Calculations on AlSb [P42/mnm] (uniaxial strain ∥ [110]: -0.5%) with LC-ωPBE yield a computed Eg (direct) of 5.416 eV, an energy relative to the unstrained structure of 0.324 meV atom⁻¹ and a uniaxial normal stress (compression negative) of -0.300 GPa. When unstrained AlSb (cubic) is measured, the smallest direct gap is 2.3 eV (4.2 K, at the Γ point).
Calculations on antifluorite Ca2Sn (uniaxial strain ∥ [001]: -1%) with BLYP+D3 yield a computed Eg (direct) of 1.241 eV. Experiment gives unstrained Ca2Sn (PbCl2 type, Pnma) a band gap of 0.9 eV.
Calculations on YScIn2N4 [P4/mmm] (biaxial ε∥ = +1.2%, (001) plane) with rSCAN yield a computed Eg (direct) of 0.398 eV.
With r2SCANh, we obtain for Cs2OsO2F4 [C2/m] a computed Eg (direct) of 2.708 eV.
With HSEsol, we obtain for PbTa2O6 [C2/m] a computed Eg (direct) of 4.645 eV, a shear modulus (VRH average) of 51.35 GPa, a Hill Young's modulus EH of 132.8 GPa, a polycrystalline Poisson's ratio ν (Hill average) of 0.293, a longitudinal sound velocity vl (polycrystalline) of 4.561 km/s and a polycrystalline shear wave velocity of 2.468 km/s.
Calculations on rock-salt NaCl with QSGW yield a computed Eg (direct) of 9.382 eV. In the lab, NaCl (Fm-3m) shows a band gap of 8.5 eV (rock-salt, approximate).
With TM, we obtain for AcKSe2 [R-3m] a computed Eg (direct) of 2.710 eV.
Calculations on ordered In0.75Al0.25As [R3m] (at the lattice parameters of In3AlP4) with HSE06 hybrid DFT yield a computed Eg (direct) of 1.411 eV.
Calculations on chalcopyrite-type LiPN2 with GLLB-SC yield a computed Eg (direct) of 7.377 eV.
Calculations on half-Heusler ZrRhBi (biaxial ε∥ = -2%, (001) plane) with HSE06 hybrid DFT yield a computed Eg (direct) of 1.802 eV.
Calculations on Mg5ZnO6 [P4/mmm] (at 3 GPa) with r2SCAN meta-GGA yield a computed Eg (direct) of 4.695 eV.
With DFT-LDA, we obtain for MgBeSi2As4 [I-4] a computed Eg (direct) of 1.017 eV.